[DFT-r2SCAN] cubic Cr₂MgSe₄ in Fd-3m, No. 227: F_vib(50 K) = 35 meV/atom, F_vib(100 K) = 32 meV/atom, F_vib(200 K) = 15 meV/atom, F_vib(298 K) = -12 meV/atom, F_vib(600 K) = -137 meV/atom, F_vib(1000 K) = -363 meV/atom
[DFT-r2SCAN] kyanite (Al₂O₅Si): F_vib(50 K) = 98 meV/atom, F_vib(100 K) = 98 meV/atom, F_vib(200 K) = 95 meV/atom, F_vib(298 K) = 87 meV/atom, F_vib(600 K) = 33 meV/atom, F_vib(1000 K) = -90 meV/atom
[DFT-r2SCAN] ScCuSi in P-62m: F_vib(50 K) = 41 meV/atom, F_vib(100 K) = 39 meV/atom, F_vib(200 K) = 26 meV/atom, F_vib(298 K) = 3 meV/atom, F_vib(600 K) = -108 meV/atom, F_vib(1000 K) = -314 meV/atom
[r2SCAN+U] trigonal Cl₉RbW₃ in P-3, No. 147: F_vib(50 K) = 31 meV/atom, F_vib(100 K) = 26 meV/atom, F_vib(200 K) = 4 meV/atom, F_vib(298 K) = -29 meV/atom, F_vib(600 K) = -170 meV/atom, F_vib(1000 K) = -418 meV/atom
[DFT-r2SCAN] triclinic B₄La₂O₉ in P-1, No. 2: F_vib(50 K) = 105 meV/atom, F_vib(100 K) = 104 meV/atom, F_vib(200 K) = 98 meV/atom, F_vib(298 K) = 87 meV/atom, F_vib(600 K) = 25 meV/atom, F_vib(1000 K) = -106 meV/atom
[DFT-r2SCAN] orthorhombic O₆SrV₂ in Pnma, No. 62: F_vib(50 K) = 73 meV/atom, F_vib(100 K) = 71 meV/atom, F_vib(200 K) = 62 meV/atom, F_vib(298 K) = 46 meV/atom, F_vib(600 K) = -39 meV/atom, F_vib(1000 K) = -205 meV/atom
[r2SCAN+rVV10] monoclinic CuGeS₃ in P2₁/m, No. 11: F_vib(50 K) = 40 meV/atom, F_vib(100 K) = 37 meV/atom, F_vib(200 K) = 20 meV/atom, F_vib(298 K) = -6 meV/atom, F_vib(600 K) = -128 meV/atom, F_vib(1000 K) = -348 meV/atom
[DFT-r2SCAN] tetragonal Cu₂La₂O₅ in P4₂/m, No. 84: F_vib(50 K) = 53 meV/atom, F_vib(100 K) = 51 meV/atom, F_vib(200 K) = 40 meV/atom, F_vib(298 K) = 20 meV/atom, F_vib(600 K) = -78 meV/atom, F_vib(1000 K) = -267 meV/atom